Formula; Functional; Remark; Result
amorphous Si67Ca19Al14 oxynitride with 54% N; r2SCAN with HSE06's shift; a learned potential made the glass; "calculated E_Tauc 5.117 eV; refractive index at a wavelength of 633 nm 1.840"
glassy Ge0.2Si0.28Sb0.18Se0.34; r2SCAN with HSE06's shift; "a learned potential made the glass; this method failed a lab check: Tauc gap, between like materials"; calculated E_Tauc 0.778 eV
glassy Hf0.75Al0.25O1.88; r2SCAN with HSE06's shift; a learned potential made the glass; "calculated E_Tauc 5.508 eV; refractive index at a wavelength of 633 nm 1.996"
glassy Ta0.7Al0.3O2.2; r2SCAN with HSE06's shift; a learned potential made the glass; "calculated E_Tauc 4.845 eV; refractive index at a wavelength of 633 nm 1.957"
glassy Al0.58Ge0.35B0.07O1.68; r2SCAN with HSE06's shift; a learned potential made the glass; "calculated E_Tauc 4.729 eV; refractive index at a wavelength of 633 nm 1.704"
glassy Si0.23Te0.77; r2SCAN with HSE06's shift; "a learned potential made the glass; this method failed a lab check: Tauc gap, between like materials"; calculated E_Tauc 0.998 eV
glassy Ge0.14As0.31Te0.55; r2SCAN with HSE06's shift; "a learned potential made the glass; this method failed a lab check: Tauc gap, between like materials"; calculated E_Tauc 0.674 eV
glassy Al0.79P0.21O1.71; r2SCAN with HSE06's shift; a learned potential made the glass; "calculated E_Tauc 6.172 eV; refractive index at a wavelength of 633 nm 1.601"